| Formula | Symmetry | Theory | Result |
|---|---|---|---|
| AlZn8Pt6 | R-3 | r²SCAN | 5d orbital population per Pt atom (occupied states) 9.3; centre of gravity of the occupied Pt 5d states with respect to the Fermi energy -3.48 eV; 3d orbital population per Zn atom (occupied states) 10; centre of gravity of the occupied Zn 3d states with respect to the Fermi energy -7.23 eV; 3p orbital population per Al atom (occupied states) 2.4; centre of gravity of the occupied Al 3p states with respect to the Fermi energy -4.56 eV |
| BiSrBaSbO6 | F-43m | r2SCAN with spin–orbit coupling | spin-splitting energy ΔE (VB) 0.00 meV; conduction-band spin splitting 0.00 meV |
| ZnRu5V4 | P4/mmm | r²SCAN | ε_2^inter(3 eV) 33; ε_2^inter(5 eV) 12 |
| Fe3Cr3SiAs2 | P-62m | r²SCAN | average Bader volume of Cr 11.0 Å^3; average Bader volume of Fe 11.8 Å^3; average Bader volume of Si 13.8 Å^3; average Bader volume of As 18.5 Å^3 |
| Ni2ThGe2 | I4/mmm | r²SCAN | ΔH_f -0.72 eV per atom |
| AgH3C5O3S | P-1 | r2SCAN shifted to the HSE06 gap | direct absorption onset at α = 1 μm⁻¹ 3.81 eV; calculated E_onset − E_g 0.10 eV; direct absorption onset at α = 10 μm⁻¹ 3.83 eV; direct optical absorption coefficient α at λ = 589 nm 0.00 per μm; ideal solar cell efficiency for a 0.5 μm thick absorber with direct absorption only 0.2 % |
| Al3Fe5 | Cmmm | r²SCAN | ε_2^inter(3 eV) 10; ε_2^inter(5 eV) 6.5 |
| ordered PbZr0.5Ti0.5O3 | R3 | r²SCAN | d_NN(Ti–O) 1.84 Å; d_NN(Zr–O) 2.01 Å; d_NN(Pb–O) 2.41 Å |
| InPt2Ca5 | I4/mcm | r²SCAN | calculated electronic band gap E_g with SOC included 0.00 eV |
| Na2HgCl4 | Cmmm | r2SCAN+rVV10 shifted to the HSE06 gap | refractive index at 589 nm for light polarized along a 1.79; real part of the refractive index for E ∥ b at 589 nm 1.81; n_c(589 nm) 1.82 |
| SmCuW2O8 | P-1 | r²SCAN | stiffness coefficient c45 7.6 GPa; stiffness coefficient c46 -2.1 GPa; stiffness coefficient c56 0.8 GPa |
| IrY4 | I4/m | r²SCAN | maximum spin moment within an atomic sphere 0.10 μ_B; energy difference E_non-AM − E_AM between the most stable non-altermagnetic and altermagnetic orders -13 meV per magnetic atom |
| La2Zn2Al3 | C2/m | r²SCAN | stiffness coefficient c44 30.2 GPa; stiffness coefficient c55 39.1 GPa; stiffness coefficient c66 61.1 GPa; stiffness coefficient c15 12.6 GPa; stiffness coefficient c25 -9.7 GPa; stiffness coefficient c35 -18.8 GPa |
| AuCuCs2F8 | Immm | r²SCAN | m_h* along b 13 mₑ; hole effective mass along a 47 mₑ |
| Ti2NiAg2S6 | P-31m | r²SCAN | average Bader volume of Ag 18.2 Å^3; average Bader volume of Ni 10.2 Å^3; average Bader volume of Ti 8.8 Å^3; average Bader volume of S 23.1 Å^3 |
| Rh2IrAl8 | Cm | r²SCAN | calculated electronic band gap E_g with SOC included 0.00 eV |